reaction Hf(cyclo[CCHCHCHCH])(NH)Cl* → Hf(cyclo[CCHCHCHCH])Cl* + NH* on Hf/N-terminated HfN(100); optB88-vdW//rev-vdW-DF2 (remark: the same calculation in rev-vdW-DF2 missed its lab check); transition-state energy relative to the adsorbed reactant 2.09 eV
N₂* → 2 N* on Pt(111); RPBE//rev-vdW-DF2 (remark: the reactant is unbound in this method, so this means little); transition-state energy relative to the adsorbed reactant 3.49 eV